Calculated properties

Ir3 Mo1 Si5 in P3m1, trigonal; PET-OMat-S (machine-learned potential); formation energy: -0.43 eV/atom
Nb3 Se2 in I4/mmm, tetragonal; rev-vdW-DF2; formation energy: -0.62 eV/atom
Pd3 Pt1 Ta4 in Fmm2, orthorhombic; r²SCAN; formation energy: -0.34 eV/atom
Cd1 Mn1 Ni6 in P$\bar{6}$m2, hexagonal; r²SCAN; formation energy: 0.01 eV/atom